Simulation summary

Compound & Symmetry & System & Theory & Remark & Result \\
\hline
TaSi2 & #180 & unsupported 0.78-nm-thick nanosheet with (10-11) faces, made, 20 atomic layers, both faces Si-terminated and cut 0.67 Å above the next Si layer, 300 K, current along [1-210], by projection on atomic spheres & r²SCAN & - & share of the ballistic conductance (layer 19 from the top, Si) 2.8 %; share of the ballistic conductance (layer 20 from the top, Si) 1.7 % \\
amorphous In-Ga-Zn oxide (In:Ga:Zn = 1:2:1) & - & Ga atom (with a share of the trapped electrons; neighbours O at 1.91, 1.91 and 1.95 Å; nearest metal Ga at 2.48 Å; 1.52 Å from the defect) at an O vacancy (charge 0; the missing O was bonded to 1 In and 2 Ga; nearest metals Ga at 1.5 Å, Ga at 1.8 Å, In at 2.9 Å, In at 2.9 Å and Zn at 3.2 Å) & r²SCAN & such values missed their lab check; a learned potential made the glass & quadrupole coupling C_Q of ⁷¹Ga -24.2 MHz; field-gradient asymmetry η 0.59 \\
HfC & #225 & silver diffusion via vacancies, on Hf's site, paired with a vacancy of Hf & PBEsol on r²SCAN geometries & the same calculation in r2SCAN missed its lab check; an upper bound; a lower path may be missing & activation energy of diffusion at a fixed vacancy concentration 3.37 eV \\
a-Ga2O3 & - & O atom (bonded to 3 Ga; 3.87 Å from the defect) at an O vacancy (charge +2; the missing O was bonded to 3 Ga; nearest metals Ga at 2.1 Å, Ga at 2.2 Å, Ga at 3.0 Å, Ga at 3.1 Å and Ga at 3.3 Å) & r²SCAN & not checked against measurements; a learned potential made the glass; without the cell's charged background, about 0.2 eV higher per unit of positive charge; with the core hole its sign may differ & initial-state O 1s binding-energy shift (relative to its element's mean in the defect-free film) 0.60 eV; initial-state O 1s binding-energy shift (relative to the same atom without the defect) 0.42 eV \\